Computed values

ωB97M-V/C-PCM//B3LYP-D4 gives the scission of the Si-N bond of SiF3-NHSiH3 (a Si3N4 model cluster) by HF2⁻ in aqueous solution (2 additional explicit H₂O, etchant at 1 mol L⁻¹, associative reaction path) (remark: this method missed its lab check) a G(reactant complex) − G(separated reactants) at 25 °C of 22.8 kJ/mol, a Gibbs free energy of the first transition state (Si-F bond formation and H transfer) relative to the separated reactants at 25 °C of 23.6 kJ/mol, a Gibbs free energy of the first intermediate (adduct) relative to the separated reactants at 25 °C of -22.1 kJ/mol, a ΔG of the second intermediate vs. separated reactants (adduct, 25 °C) of -2.3 kJ/mol, an Int3 adduct free energy vs. free reactants (25 °C) of -57.9 kJ/mol and a Gibbs free energy of the fourth transition state (Si-N bond cleavage) relative to the separated reactants at 25 °C of -31.5 kJ/mol.